Computed values

Formula & System & Method & Remark & ΔH_r at 298 K [eV] \\
\hline
reaction Mo(PhEt)2(g) + 16 H2O2(g) → Mo(s) + 16 CO2(g) + 26 H2(g) & PhEt: ethylbenzene & ωB97M(2) with measured sublimation enthalpies & the same calculation in ωB97M-V missed its lab check & -44.65 \\
the reaction 1/3 Ru3(CO)12(g) → Ru(s) + 4 CO(g) & - & ωB97M-V with measured sublimation enthalpies & this method missed its lab check & 1.38 \\